Simulation summary

Calculations on Zr₃MoPt₂ (space group P4/mmm) with TPSS (remark: doubtful: it includes the strain energy of another functional's geometry) yield a formation energy of -0.68 eV atom⁻¹.
Calculations on HgCd2Se3 (space group Cc) with r²SCAN+SOC (remark: doubtful: it includes the strain energy of another functional's geometry) yield a formation energy of -0.60 eV atom⁻¹.
Calculations on Na₂PbCdCl₆ (space group R3) with PBEsol+D3(BJ) (remark: doubtful: it includes the strain energy of another functional's geometry) yield a formation energy of -1.48 eV atom⁻¹.
Calculations on B₂NP (space group P-4m2) with LAK yield a formation energy of -0.31 eV atom⁻¹.
Calculations on Cs₂Li₂TiTe₄ (space group C222) with r2SCAN yield a formation energy of -1.21 eV atom⁻¹.
Measurements on BaTiO3 (α) find a formation enthalpy of -1651.8 kJ/mol (298 K). With PBEsol, we obtain for BaTiO₃ (space group R-3) a formation energy of -3.09 eV atom⁻¹.
With PET-OMat-S (machine-learned potential), we obtain for GePbSi₂C₃Sn (space group Cm) a formation energy of 0.63 eV atom⁻¹.
Calculations on HfSnS2Se2 (space group Pm) with rev-vdW-DF2 yield a formation energy of -0.94 eV atom⁻¹.
Calculations on Ga₅As₄Sb (space group Cm) with optB88-vdW (remark: doubtful: it includes the strain energy of another functional's geometry) yield a formation energy of -0.28 eV atom⁻¹.
With SG4, we obtain for SnGe₃Se₂Te₂ (space group Cm) a formation energy of -0.22 eV atom⁻¹.
With r2SCAN, we obtain for Hf2ZrCN2 (space group P3m1) a formation energy of -1.69 eV atom⁻¹.
Calculations on Ta3NbPt (space group Cm) with PET-OMat-S (machine-learned potential) yield a formation energy of -0.21 eV atom⁻¹.
Calculations on Ca₂MgS₃ (space group P-3m1) with r2SCAN yield a formation energy of -2.19 eV atom⁻¹.
With BEEF-vdW, we obtain for La₄Ga₂Al (space group R-3m) a formation energy of -0.38 eV atom⁻¹.
With HSE06, we obtain for LaO₂ (space group C2/m) (remark: doubtful: it includes the strain energy of another functional's geometry) a formation energy of -3.06 eV atom⁻¹.
With WC, we obtain for Nb₂WSi₆ (space group C222) a formation energy of -0.54 eV atom⁻¹.